Computed values

compound, symmetry, system, method, density of states within about 0.4 eV of the Fermi level [states/eV per atom]
Nb2RhAl3, "P63/mmc, #194", "neutral Rh on the Al site (RhAl), 36-atom host supercell", DFT (PBEsol), 0.645